DFT results

compound  space group  method  remark  ratio of bulk to shear moduli (K/G)  longitudinal sound velocity vL [km/s]  transverse elastic wave velocity vt [km/s]  average sound velocity [km/s]  Debye temperature θD [K]  minimum lattice contribution to the thermal conductivity [W/(m K)]
IrRhLa2Ge2  Pmc21  r2SCAN meta-GGA  metallic, and in good metals electrons carry most of the heat  3.11  4.00  1.90  2.13  231  0.57
Al16Os7Ti6  Fm-3m  r2SCAN meta-GGA  metallic, and in good metals electrons carry most of the heat  2.05  5.96  3.24  3.61  433  1.1
C7H12N6  P-1  r2SCAN+rVV10  -  1.87  4.82  2.70  3.00  450  1.4
RuPuB2  Pnma  r2SCAN meta-GGA  metallic, and in good metals electrons carry most of the heat  1.65  5.38  3.11  3.46  443  1.2
Sc5Zr  Amm2  r2SCAN meta-GGA  metallic, and in good metals electrons carry most of the heat  1.70  5.55  3.19  3.54  363  0.79
TaCuO3  Pnma  r2SCAN meta-GGA  -  2.70  5.82  2.90  3.25  433  1.3
Zn2Au2AgCa  P-3m1  r2SCAN meta-GGA  metallic, and in good metals electrons carry most of the heat  2.51  3.39  1.73  1.94  216  0.53
GaIr2Sc  P4/mmm  r2SCAN meta-GGA  metallic, and in good metals electrons carry most of the heat  2.74  4.74  2.35  2.63  318  0.86
C2H12Cl4N4O2OsS2  P-4  r2SCAN+rVV10  -  2.24  3.35  1.77  1.98  259  0.74
V4SiC2  Cmcm  r2SCAN meta-GGA  metallic, and in good metals electrons carry most of the heat  1.91  8.58  4.77  5.31  714  2.1
Zn2Cu3  Fdd2  r2SCAN meta-GGA  metallic, and in good metals electrons carry most of the heat  2.79  4.85  2.39  2.68  346  1.0
YCa2Sr3Te6  C2/m  r2SCAN+rVV10  metallic, and in good metals electrons carry most of the heat  1.61  3.99  2.33  2.58  238  0.46